La6GeTe5 (C2/m); DFT (PBEsol); bulk elastic modulus: 60 GPa
Ba2Y2O5 (C2/m); DFT (PBEsol); bulk elastic modulus: 109 GPa
MnNi4Ge (C2/m); PET-OMat-S (machine-learned potential); bulk elastic modulus: 154 GPa
PdSeI2 (P-1); MACE-MPA-0+D3(BJ) (machine-learned potential); bulk elastic modulus: 22 GPa
NbW2 (P21/m); PET-OMAD-S (machine-learned potential); bulk elastic modulus: 242 GPa
Sc2MoMn (P4mm); DFT (PBEsol); bulk elastic modulus: 100 GPa
Ni4Pd2InSn (Amm2); MACE-MPA-0 (machine-learned potential); bulk elastic modulus: 142 GPa
Y4AlCl5 (C2/m); DFT (PBEsol); bulk elastic modulus: 22 GPa
Rb2AgCl7 (C2/m); DFT (PBEsol); bulk elastic modulus: 12 GPa
Ge6S3Se2Te (Cm); MACE-MPA-0 (machine-learned potential); bulk elastic modulus: 22 GPa
ZrCoCu2 (Fmmm); DFT (r2SCAN); bulk elastic modulus: 164 GPa
ScIn2CrO6 (R3); hybrid DFT (HSE06); bulk elastic modulus: 192 GPa
MgGeSbAs (I212121); DFT (PBEsol); bulk elastic modulus: 49 GPa
Zr2N2AtI (C2/c); PET-MAD-S 1.6+D3(BJ) (machine-learned potential); bulk elastic modulus: 38 GPa
Cu2Bi2O2SSe (P4mm); rVV10; bulk elastic modulus: 77 GPa
Zn5Cd3Te8 (P1); bond-order (force field); bulk elastic modulus: 31 GPa